r²SCAN+rVV10 run on Fr₃RbSe₂ (P4̄m2, no. 115) finished: splitting of the top two valence bands = 0.03 eV
r²SCAN+U run on Li3MnTaO6 (C2) finished: T_MF = 12 K, Curie–Weiss temperature = 12 K
DFT-HSE06 run on C₁₀H₇F₃N₂O₂ (P2₁, no. 4) finished: calculated band gap = 3.86 eV
DFT-r2SCAN run on YZrCo₂Zn (Imm2, no. 44) finished: calculated band gap = 0.00 eV